Calculated properties

Compound & Symmetry & System & Functional & Result \\
\hline
Sr2Ti2AsSbOF2 & I4mm, #107 & S substituting for O, 1 in 4 & r2SCAN & lattice parameter a 4.184 Å; lattice constant c 19.77 Å; average bond length at the dopant site (4 nearest neighbors) 2.318 Å; relative change in volume per atom 3.169 % \\
In4AlP4Sb & I-4m2, #119 & Ge substituting for P (next to 4 In), 1 in 12 & r2SCAN & lattice parameter a 4.179 Å; lattice constant c 30.27 Å; average bond length at the dopant site (4 nearest neighbors) 2.578 Å; relative change in volume per atom 0.694 % \\
M-type LuTaO4 & C2/c, #15 & Ca substituting for Ta, 1 in 4 & r2SCAN & lattice parameter a 7.189 Å; unit-cell edge length b 10.86 Å; lattice constant c 5.217 Å; average bond length at the dopant site (4 nearest neighbors) 2.272 Å; relative change in volume per atom 3.180 % \\
Au2In6Sn & P-3m1, #164 & - & r2SCAN & lattice parameter a 4.675 Å; lattice constant c 12.24 Å \\
NaMgIrH6 & F-43m, #216 & - & r2SCAN & lattice parameter a 6.808 Å \\
YNiSn & P31m & - & r2SCAN & lattice parameter a 7.252 Å; lattice constant c 3.918 Å \\
In3AlAs2Sb2 & P1 & - & r2SCAN & lattice parameter a 4.396 Å; unit-cell edge length b 7.598 Å; lattice constant c 7.641 Å \\
Sc4InBiN2 & P-6m2, #187 & - & r2SCAN & lattice parameter a 3.329 Å; lattice constant c 14.54 Å; theoretical density 6.327 g cm⁻³; average nearest-neighbour interatomic distance 2.463 Å; shortest nearest-neighbor distance 2.227 Å \\
Zr3Ti2S10 & P-1, #2 & - & r2SCAN+D3(BJ) & lattice parameter a 3.578 Å; unit-cell edge length b 6.813 Å; lattice constant c 13.64 Å \\
Zr3GeO8 & I-42m, #121 & Mn substituting for Zr (8-fold site), 1 in 6 & r2SCAN & lattice parameter a 4.993 Å; lattice constant c 10.44 Å; average bond length at the dopant site (8 nearest neighbors) 2.183 Å; relative change in volume per atom -1.551 % \\
FeAl2 & Fd-3m, #227 & - & r2SCAN & lattice parameter a 10.83 Å \\
Au4In5Sn3 & Fmm2, #42 & - & r2SCAN & lattice parameter a 9.414 Å; unit-cell edge length b 9.414 Å; lattice constant c 13.14 Å \\
post-titanite CaGe2O5 & - & K substituting for Ca, 1 in 4 & HSE06 & lattice parameter a 7.424 Å; unit-cell edge length b 8.323 Å; lattice constant c 5.757 Å; average bond length at the dopant site (8 nearest neighbors) 2.571 Å; relative change in volume per atom 2.411 % \\
ZrTiSe4 & P2/m, #10 & - & rVV10 & lattice parameter a 6.110 Å; unit-cell edge length b 3.706 Å; lattice constant c 6.426 Å \\
NbRuP & Pnma, #62 & - & r2SCAN & lattice parameter a 6.344 Å; unit-cell edge length b 3.718 Å; lattice constant c 7.167 Å; theoretical density 8.839 g cm⁻³; average nearest-neighbour interatomic distance 2.447 Å; shortest nearest-neighbor distance 2.353 Å \\
Sn3Si6C & Imm2, #44 & - & r2SCAN & lattice parameter a 3.913 Å; unit-cell edge length b 3.923 Å; lattice constant c 28.38 Å; theoretical density 4.091 g cm⁻³; average nearest-neighbour interatomic distance 2.344 Å; shortest nearest-neighbor distance 2.135 Å \\